Simulation summary

ordered W0.375Mo0.625N in Cm, #8, +1.5% strain applied along the [001] axis
functional: r2SCAN+rVV10
computed bandgap energy: 0.00 eV

Mg2PtHg in P6_3/mmc, #194
functional: PBEsol
computed bandgap energy: 0.00 eV